At the DFT-LDA level, the (010) facet of zirconium zinc nitride (Zr3ZnN) in Cmcm, #63 shows a work function of 4.13 eV.
At the r²SCAN level, barium iridium oxide (BaIrO2) in Cmcm, #63 shows a formation energy of -1.76 eV per atom.
According to HSE, Ca2InPN4 in Pmn21 has a calculated band gap of 2.17 eV.
At the r²SCAN level, TlMn4S8 in R-3m (remark: the magnetic order is undecided) shows a magnetic moment of 1.00 μB per atom.
At the HSE level, InSiSe3 in R-3, #148 shows a calculated least direct gap of 2.11 eV and a calculated band gap with spin-orbit coupling of 1.67 eV.
According to r²SCAN, Zr3Ga3Al intermetallic in C2/m, #12 has a density of 6.51 g/cm³, an energy above competing phases of 15 meV/atom, a cohesive energy of 4.84 eV/atom and a states at Fermi level of 0.44 per eV per atom.
At the r²SCAN level, Sc8Sb4S3 in C2/m, #12 shows a density of 4.54 g/cm³, an energy above competing phases of 193 meV/atom, a cohesive energy of 4.70 eV/atom and a states at Fermi level of 0.58 per eV per atom.
According to r²SCAN+rVV10, mercury cadmium ruthenium selenide (Hg3Cd8RuSe12) in P1, #1 has a formation energy of -0.47 eV per atom.